Computed values

At the DFT (PBEsol) level, the Σ9 (114)[1-10] symmetric tilt grain boundary in bcc Mo (pulled along its normal at 0 K with the lateral lattice held, 36-site bicrystal 4.5 Å across at its narrowest with boundaries 14 Å apart, 450 eV cutoff) (remark: not checked against measurements; usually a few % past an instability) shows a σ_ideal (peak normal tensile stress) of 29.6 GPa.

According to ωB97M-V//ωB97X-D3(BJ), the gas-phase dissociation SrBr → Sr + Br (remark: not checked against measurements) has a bond dissociation energy D_0 of 3.47 eV.

At the r2SCAN meta-GGA level, o-ZrO₂ (Pca2₁, polar) with 1.56% of O sites vacant and uncompensated (monodomain (111) film under 0% biaxial epitaxial strain, Zr₃₂O₆₃ cell, long axis along 1, polarization (relative to fluorite) along 3) (remark: not checked against measurements) shows a second-order elastic constant C11 of 356 GPa, a second-order elastic constant C22 of 381 GPa, a second-order elastic constant C33 of 364 GPa, a second-order elastic constant C23 of 122 GPa, a second-order elastic constant C13 of 104 GPa and a second-order elastic constant C12 of 138 GPa.

At the optB88-vdW//rev-vdW-DF2 level, the loss of one H atom from adsorbed Ti(NH)Cl₂ to the N/Ti-terminated TiN(100) surface, leaving TiNCl₂* and H* (remark: the same calculation in rev-vdW-DF2 missed its lab check) shows a transition-state energy relative to the adsorbed reactant of 1.27 eV.